Computed values

Formula, Symmetry, Case, Functional, Remark, Surface formation energy [J m-2]
spinel Al2HgS4(110), -, -, DFT (r2SCAN), -, 0.55
ZrMnGe, P-62m, (0001) surface, DFT (r2SCAN), -, 2.04
LiNb2S4, C2/m, (11-4) surface, r2SCAN+rVV10, -, 0.53
MgCd3Sb8Si2Br16, P3m1, (01-13) surface, r2SCAN+rVV10, may be polar, 0.29
CuLa2Ni2(010), Cmcm, spin polarization neglected, DFT (r2SCAN), -, 0.59
Ti3TaO3N, Amm2, (110) surface, DFT (r2SCAN), -, 2.07
Cu3ISe48Ti24Zn(001), Pm, -, r2SCAN+rVV10, -, 0.05
YIrZn, Pnma, (210) surface, DFT (r2SCAN), -, 1.26
AlN3Sr3(120), P2_1/c, -, r2SCAN+rVV10, may be polar, 0.96
Ir2ScZr(101), P4/mmm, -, DFT (r2SCAN), -, 1.79
Li2TlMgSbSe4, Cm, (001) surface, r2SCAN+rVV10, may be polar, 0.41
orthorhombic perovskite sodium metatantalate(001), Pnma, -, DFT (r2SCAN), -, 1.32
Nb5N8, Cmm2, (100) surface, DFT (r2SCAN), -, 1.26
Fe2Mn8V9(11-20), R-3m, -, DFT (r2SCAN), -, 2.34
OsRhS2SbTe(001), P2_1, -, r2SCAN+rVV10, -, 1.18
Lu2NiSn6(110), Cmmm, spin polarization neglected, DFT (r2SCAN), -, 0.86
AlCu3Ho3Si2(031), Amm2, -, DFT (r2SCAN), -, 1.52
CuNiZn2(211), Pmmn, spin polarization neglected, DFT (r2SCAN), -, 1.52
CdOZr2(10-13), P6_3/mmc, -, DFT (r2SCAN), -, 1.34
Ge10MoNaSe4Te8(0001), P3m1, -, r2SCAN+rVV10, may be polar, 0.37
Ge7HfSc2Te12(13-3), C2/m, -, r2SCAN+rVV10, -, 0.45
perovskite CaO3Os(110), -, -, DFT (r2SCAN), -, 1.35
NSiTa3(130), Cmcm, -, DFT (r2SCAN), -, 1.57
Ag5Al5BeMgTe12(20-1), C2, -, DFT (r2SCAN), -, 0.35
TlAgCd2Se2S2, Fmm2, (010) surface, DFT (r2SCAN), -, 0.35
Cd2Cr3IrS8, P4332, (100) surface, DFT (r2SCAN), may be polar, 0.93
CaGaGeO6Y(112), P2_1, -, r2SCAN+rVV10, -, 1.68
InLiTe(001), P4/nmm, -, r2SCAN+rVV10, -, 0.28
PdSn2, Fm-3m, (100) surface, DFT (r2SCAN), -, 0.73
CaMgSe2(10-14), R-3m, -, r2SCAN+rVV10, -, 0.53
Ti3BN, P21/m, (10-2) surface, DFT (r2SCAN), -, 2.38
Al2BaGe2(100), Pnma, -, DFT (r2SCAN), -, 0.83